Calculated properties

compound & symmetry & system & theory & remark & surface energy [J/m^2] \\
\hline
Bi2Te2Se & P21/m & (010) surface, 8.7 Å film & PET-MAD-S 1.6 (machine-learned potential) & - & 0.24 \\
CaIn2Ga2 & I4/mmm & (100) surface, 6.8 Å film & PET-OMat-S (machine-learned potential) & - & 0.47 \\
MgY$_{2}$ (001) & Cmcm & thickness t = 10.8 Å & r2SCAN+D3(BJ)-ATM & - & 1.14 \\
ordered Ga$_{0.8}$Al$_{0.2}$Sb (100) & I$\bar{4}$ & thickness t = 19.4 Å & HISS & doubtful: it includes the strain energy of another functional's geometry & 0.89 \\
TaAu$_{2}$Cu (110) & P4/mmm & thickness t = 8.2 Å & PET-OMat-S (machine-learned potential) & - & 1.51 \\
CoPt2Ni & Pmm2 & (110) surface, 8.6 Å film & rev-vdW-DF2 & doubtful: it includes the strain energy of another functional's geometry & 2.02 \\
Sn$_{2}$GeSiO$_{8}$ (010) & Imm2 & thickness t = 9.7 Å & MS-PBEl & doubtful: it includes the strain energy of another functional's geometry & 0.85 \\
In$_{4}$GaAs$_{2}$Sb$_{3}$ (100) & Imm2 & thickness t = 8.9 Å & HISS & doubtful: it includes the strain energy of another functional's geometry & 0.48 \\
Ra$_{2}$AsI (11$\bar{2}$0) & R$\bar{3}$m & thickness t = 4.9 Å & r2SCAN+D3(BJ)-ATM & - & 0.48 \\
Hf$_{5}$C$_{4}$N (100) & C2/m & thickness t = 4.7 Å & BEEF-vdW & doubtful: it includes the strain energy of another functional's geometry & 4.20 \\
ScAlGe (010) & Cmcm & thickness t = 19.6 Å & r2SCAN+rVV10 & doubtful: it includes the strain energy of another functional's geometry & 1.52 \\
PbClBr (010) & Pnma & thickness t = 9.1 Å & r²SCAN & doubtful: the cell, or its vacuum, may be too small for this result & 0.14 \\
Y$_{2}$AuCuSi$_{2}$ (11$\bar{2}$0) & P$\bar{6}$m2 & thickness t = 6.3 Å & PET-MAD-S 1.6 (machine-learned potential) & - & 1.59 \\
Ti2VSi3 & Amm2 & (010) surface, 3.7 Å film & PET-OMat-S (machine-learned potential) & - & 2.02 \\
Mn2B & Fddd & (010) surface, 5.3 Å film & r²SCAN & doubtful: the reference from which the result counts may be unsound & 2.10 \\
Au$_{4}$AgSn (010) & C2/m & thickness t = 13.2 Å & HSE06 & doubtful: it includes the strain energy of another functional's geometry & 0.94 \\